Computed values

CdMgCl₄, 2D slab by PET-OMAD-S (machine-learned potential) (remark: without LO-TO splitting) → maximum zone-center phonon frequency (no LO-TO splitting) 317 1/cm
CuAg₂Co₉ in Pm by EAM (force field) (remark: without LO-TO splitting) → maximum zone-center phonon frequency (no LO-TO splitting) 300 1/cm
InTe in Fm-3m, +0.5% biaxial strain in the (001) plane by SevenNet-0 (machine-learned potential) (remark: without LO-TO splitting) → maximum zone-center phonon frequency (no LO-TO splitting) 54 1/cm
Li₂SbNbO₆ in R-3, +1.5% uniaxial strain along [0001], other dimensions held by GGA-PBE (remark: without LO-TO splitting) → maximum zone-center phonon frequency (no LO-TO splitting) 764 1/cm